Task: estimate the HSE06 result for At6Fr2Ta [I4/mmm, no. 139].
Answer: sizes of the largest moments within atomic spheres (Ta) 0.73 μB

Q: What does r2SCAN+U+rVV10 give for C7H9CoNO7 [P-1]?
A: The elastic constant (C44) is 14.0 GPa, the elastic constant (C55) is 10.9 GPa, the elastic constant (C66) is 42.9 GPa, the elastic constant (C14) is -0.7 GPa, the elastic constant (C15) is 5.9 GPa and the elastic constant (C16) is -9.0 GPa.

Q: What does r2SCAN+rVV10 give for PbErInCl6 [P-31c]?
A: The electron mass (in the ab plane) is 1.1 m_e and the electron mass (along c) is 2.6 m_e.

Task: estimate the r2SCAN result for CaMgAg4Al2 [R-3m].
Answer: interband ε2 (0.5 eV) 57, interband ε2 (0.75 eV) 35, interband ε2 (1 eV) 25, interband ε2 (1.25 eV) 22, interband ε2 (1.5 eV) 20 and interband ε2 (2 eV) 9.6

Q: What does r2SCAN+rVV10 give for K2S2Se [Cmc21, no. 36]?
A: The distance to the next valence band is 0.20 eV.

Q: What does r2SCAN+rVV10 give for Ba3InN [C2/m, no. 12] (remark: metallic, and in good metals electrons carry most of the heat)?
A: The bulk over shear modulus is 2.63, the longitudinal sound speed is 2.51 km/s, the transverse sound speed is 1.26 km/s, the mean sound speed is 1.41 km/s, the Debye temperature is 128 K and the minimum lattice thermal conductivity is 0.26 W/(m K).

Q: What does r2SCAN+rVV10 give for C7H13Cl3HgN2 [Cc]?
A: The distance to the next valence band is 0.14 eV.

Q: What does r2SCAN give for NbNi2Zn2 [Cmmm, no. 65]?
A: The resistivity times mean free path along worst axis is 12.7 ×10⁻¹⁶ Ω m².

Q: What does r2SCAN give for F6HKRh [P1, no. 1]?
A: The other spins edge below the valence band top is 0.29 eV and the other spins edge above the conduction band bottom is 1.73 eV.

Task: estimate the r2SCAN result for LaZn3Ga3 [P21/m].
Answer: electrons per atom (filled shells, La 5d) 2.4, band centre from the Fermi level (filled shells, La 5d) -2.53 eV, electrons per atom (filled shells, La 4f) 0.2, band centre from the Fermi level (filled shells, La 4f) -1.47 eV, electrons per atom (filled shells, Zn 3d) 9.9 and band centre from the Fermi level (filled shells, Zn 3d) -7.87 eV

Task: estimate the r2SCAN result for Hf3Mn2Si4 [C2/m].
Answer: states at the Fermi level 0.49 per eV per atom

Task: estimate the r2SCAN+rVV10 result for Rb2LiTlTe2 [Ibam].
Answer: electron mass (along c) 0.78 m_e, electron mass (along b) 1.6 m_e and electron mass (along a) 1.8 m_e